Calculated properties

LAK on r2SCAN geometries run on amorphous In-Ga-Zn oxide (In:Ga:Zn = 1:1:2), O atom (bonded to 1 In, 1 Ga and 1 Zn at 1.91 to 2.17 Å), defect-free, quenched sample 4 (remark: such values missed their lab check; a learned potential made the glass; the sign means little, as η is near 1) finished: ¹⁷O quadrupole coupling C_Q (eQV_zz/h) = -2.09 MHz
r2SCAN-D4//ωB97X-D3(BJ) run on appearance of Cl⁺ from gaseous SbCl₃(NH₃) under electron impact (co-products: SbCl₂(NH₃) + 2 e⁻) (remark: not checked against measurements) finished: thermochemical onset at 0 K = 16.51 eV
r2SCAN ΔSCF on HSE06 geometries run on HfO₂ film on the Ge(001) substrate, Ge atom (bonded to 1 H at 1.52 Å and 3 Ge at 2.43 to 2.48 Å; 0.6 Å into the Ge from the interface) in a stack (remark: atoms' shifts narrowly missed their lab check; one small model of the interface) finished: Ge 2p chemical shift from the average binding energy in the bulk-like region of the elemental Ge = -0.35 eV
r2SCAN+rVV10 run on wurtzite-type AlN with magnesium substituted on 8.33% and zirconium on 8.33% of the cation sites, (0001) growth plane, -1% biaxial strain, disorder represented by a single quasi-random Al₄₀Mg₄Zr₄N₄₈ supercell (remark: not checked against measurements) finished: static dielectric constant perpendicular to c at fixed strain = 8.47, ε∥(0) for E ∥ c at fixed strain = 10.82
GGA-PBEsol run on hydroxylated (101) face of α-cristobalite SiO₂ with 4.9 OH nm⁻² present as single silanols, band of the twist of CH2 bonded to two C (mixed with the rock of CH3 bonded to C; bend of CH bonded to two C and Ru; one mode per cell) at the reacting site after the step O-H* + Ru(EtCp)(dmpd) → O-Ru(EtCp)* + Hdmpd (dmpd = 2,4-dimethylpentadienyl), 1.6 nm² surface cell (remark: not checked against measurements; the product may have lower forms; rough, from few k-points) finished: IR band intensity per simulation cell (sum over both field directions parallel to the surface) = 3.0 km/mol
RPBE on r2SCAN geometries run on niobium nitride NbN (space group No. 187), W substituting for Nb (W_{Nb}) (remark: not checked against measurements) finished: solution energy of W relative to bulk W and bulk Nb = 1.39 eV
DD-PBE0 run on O-site vacancy in the amorphous phase of Ga₂O₃, structure 3, 180 atoms per cell (remark: a learned potential made the glass; not checked against measurements) finished: EC − ε(+2/0) with each charge state at its lowest-energy site = 0.77 eV
PBE0-D3(BJ)//ωB97X-D3(BJ) run on dissociative electron attachment to gas-phase TiF₄(NH₃) giving TiF₃(NH₃)⁻ (a weakly bound complex of fragments) + F (remark: not checked against measurements; a ground state's spin is unsure) finished: thermochemical onset at 0 K = 5.20 eV
transition-state theory on r2SCAN+rVV10 run on hydroxylated monoclinic ZrO₂(-111) facet bearing 4.5 bridging OH groups per square nanometer, tetrakis(dimethylamido)hafnium adsorbed on a full inhibitor layer of butanal (bound by butanal + H* → C4H9O*; 3.0 per nm²), less one molecule per cell,, surface cell area 1.33 nm² (remark: not checked against measurements; with estimated vibrations) finished: Arrhenius E_des for intact molecular desorption at 250 °C = 1.99 eV, lg(A/s⁻¹) for desorption of the undissociated molecule, T = 250 °C = 25.1, log10 of the molecular desorption rate constant in s⁻¹ at 150 °C = 1.4, log10 of the molecular desorption rate constant in s⁻¹ at 250 °C = 6.0, log10 of the molecular desorption rate constant in s⁻¹ at 350 °C = 9.0
RPBE ΔSCF on r2SCAN+rVV10 geometries run on O-covered Mo(110) (0.50 ML, threefold sites, 2×1), O atom (bonded to 2 H, and to Mo of the surface) of intact adsorbed H2O, adsorbate coverage of 0.89 per nm² (remark: not checked against measurements) finished: O 1s binding energy shift relative to O bonded to 2 H in gas-phase H₂O, with the work function of the adsorbate-free surface added = -1.16 eV
rev-vdW-DF2 run on Ru(CO)₃ adsorbed on Ru/Si-terminated CsCl-type RuSi(110) finished: d(Ru_ads–Si_surf), shortest = 2.29 Å, shortest Ru(adsorbate)–Ru(surface) bond length = 2.83 Å, d(C_ads–Ru_surf), shortest = 2.14 Å, maximum Ru–C bond distance in the adsorbate = 2.04 Å, maximum C–O bond distance in the adsorbate = 1.17 Å
LAK on r2SCAN geometries run on Ti-doped InGaZnO₄ (R3m, 4% of Ga sites, 4.9×10²⁰ cm⁻³), crystalline, separate Ga and Zn layers, periodic dopants (q = 0), undoped r2SCAN cell, w/o SOC (remark: the same calculation in HSE06 missed its lab check) finished: m_opt,∥c (undoped host, RBA, matched electron concentration) = 0.361 mₑ, optical effective mass for E ⊥ c (pure host, rigid bands, equal electron count) = 0.358 mₑ
r2SCAN+rVV10 run on originally bare (010) face of alpha-MoO₃ with 5.4 oxygen atoms removed per square nanometer and 2 F put in place of each, 1.29 nm² supercell (remark: a rebuilt layer, which a real surface needn't reach; the slab may be too thin) finished: number of broken back bonds per cell = 2
r2SCAN+rVV10 run on GaN, layered hexagonal, buckling suppressed by constraint, Ti dopant on 12.5% and compensating V_cation on 4.17% of cation sites, 0 GPa, Ga₄₀Ti₆N₄₈ quasirandom supercell, single configuration finished: cell volume normalized per cation site = 22.04 Å³, unit-cell c/a ratio = 1.387
ωB97X-D3(BJ) run on gaseous SeH(NH2)⁻, doublet, in loosely held pieces, anion of: amidohydridoselenium finished: energy of zero-point vibrations = 0.723 eV, lowest harmonic vibrational wavenumber = 71 1/cm, highest harmonic frequency = 3438 1/cm
HSE06 on r2SCAN+rVV10 geometries run on antipolar orthorhombic (Pbca) Hf₀.₅Zr₀.₅O₂ doped with 12.5 cat.% Bi, charge-compensated by oxygen vacancies on 3.12% of the O sites, 0 GPa, Hf₁₄Zr₁₄Bi₄O₆₂ quasirandom supercell, single configuration (remark: not checked against measurements) finished: ΔE relative to the polar Pca2_1 phase = 8.9 meV per formula unit